Calculated properties

| formula | method | remark | chemisorption or physisorption energy (negative if bound) [eV] | formation energy w.r.t. CH₄(g) + H₂(g) [eV] |
|---|---|---|---|---|
| cyclo[CH₂CH₂CH₂CH₂CH₂CH₂CH₂CH₂] surface species on rhodium (100) | rev-vdW-DF2 | this method missed its lab check | -0.87 | 4.60 |